With hybrid DFT (HSE06), we obtain for rhombohedral MoPb3O6 in R-3, rhombohedral (on the lattice of Ca3MoO6) a mean distance to the nearest neighbour of 2.015 Å and a mean distance from the Pb site to its 6 nearest neighbours of 2.469 Å.

Calculations on tetragonal AgCuZr in P4/nmm, tetragonal (on the lattice of ZrPdAg) with DFT (r2SCAN) yield a mean distance to the nearest neighbour of 2.810 Å and a mean distance from the Cu site to its 14 nearest neighbours of 3.050 Å.

Calculations on tetragonal ZnPt2Mo in P4/mmm, tetragonal (on the lattice of MoRh2Zn) with DFT (r2SCAN) yield a mean distance to the nearest neighbour of 2.626 Å and a mean distance from the Pt site to its 12 nearest neighbours of 2.709 Å.

Calculations on monoclinic Zn2MgGe3As6 in C2, monoclinic (on the lattice of Zn2CdGe3As6) with DFT (r2SCAN) yield a mean distance to the nearest neighbour of 2.458 Å and a mean distance from the Mg site to its 4 nearest neighbours of 2.552 Å.

Calculations on ilmenite TiNiO3 (-1.5% uniaxial strain along [0001], other dimensions held) with hybrid DFT (HSE06) (remark: not the ground state) yield a mean distance to the nearest neighbour of 1.891 Å, a shortest distance from Ti to its first shell of neighbours of 1.855 Å and a longest distance from Ti to its first shell of neighbours of 2.079 Å.

With DFT (r2SCAN), we obtain for rhombohedral LaNa2CsCl6 in R3, rhombohedral (on the lattice of CsNa2YCl6) a mean distance to the nearest neighbour of 2.807 Å and a mean distance from the La site to its 6 nearest neighbours of 2.803 Å.

With DFT (PBEsol), we obtain for Hf2RuNi in P4/mmm (on the lattice of Hf2RuRh) a mean distance to the nearest neighbour of 2.782 Å and a mean distance from the Ni site to its 8 nearest neighbours of 2.775 Å.

Calculations on monoclinic Ba4Se2BrCl3 in Cm, monoclinic (on the lattice of Sr4Se2BrCl3) with DFT (r2SCAN) yield a mean distance to the nearest neighbour of 3.022 Å and a mean distance from the Ba site to its 6 nearest neighbours of 3.117 Å.